Computed values

Sn₅Ge₁₀Pb (P3m1, trigonal) by optB88-vdW → mean density of states in a window of roughly ±0.4 eV centred on E_F 0.120 states/eV per atom
In₃Ga₃PSb₅ (Pmm2, orthorhombic) by TM → mean density of states in a window of roughly ±0.4 eV centred on E_F 0.418 states/eV per atom
In₆NSb₅ (Pmmm, orthorhombic) by r²SCAN → mean density of states in a window of roughly ±0.4 eV centred on E_F 0.493 states/eV per atom
Zr₂MnCu (Immm, orthorhombic) by optB88-vdW → mean density of states in a window of roughly ±0.4 eV centred on E_F 0.890 states/eV per atom
AgAlTe2 (Amm2) by HSE06 → mean density of states in a window of roughly ±0.4 eV centred on E_F 0.090 states/eV per atom
NbSnTeS2Se (Cm) by r2SCAN+rVV10 → mean density of states in a window of roughly ±0.4 eV centred on E_F 0.363 states/eV per atom
NbMoW₄CN₅ (Pm, monoclinic) by r²SCAN → mean density of states in a window of roughly ±0.4 eV centred on E_F 0.423 states/eV per atom
Sr3Ta2TiO9 (P-3m1), -2.4% uniaxial strain along [11-20] by LDA (VWN) → mean density of states in a window of roughly ±0.4 eV centred on E_F 0.222 states/eV per atom
TaSiC₂ (P3m1, trigonal), +0.8% biaxial strain parallel to (0001) by PBEsol → mean density of states in a window of roughly ±0.4 eV centred on E_F 0.327 states/eV per atom, ΔE vs. the undeformed cell 1.890 meV per atom, direction-averaged in-plane stress σ_ip (positive for tension) 3.193 GPa
TaWMoN3 (R3) by vdW-DF2 → mean density of states in a window of roughly ±0.4 eV centred on E_F 0.436 states/eV per atom
Ru₅Rh (C2/m, monoclinic) by r²SCAN → mean density of states in a window of roughly ±0.4 eV centred on E_F 0.858 states/eV per atom
TlInSn₂Bi₂ (Cm, monoclinic) by r²SCAN (remark: doubtful) → mean density of states in a window of roughly ±0.4 eV centred on E_F 0.456 states/eV per atom
MoRuSi (Pnma, orthorhombic) by HSE06 → mean density of states in a window of roughly ±0.4 eV centred on E_F 0.443 states/eV per atom
LiAgCu₄Ga₂S₈ (Amm2, orthorhombic), under an applied pressure of 15 GPa by r²SCAN → mean density of states in a window of roughly ±0.4 eV centred on E_F 0.503 states/eV per atom
VMo₃S₇Se (Cm, monoclinic), -3% axial strain in the [001] direction by LDA → mean density of states in a window of roughly ±0.4 eV centred on E_F 0.331 states/eV per atom
Sc₆PAs₅ (C2/m, monoclinic) by BEEF-vdW → mean density of states in a window of roughly ±0.4 eV centred on E_F 0.145 states/eV per atom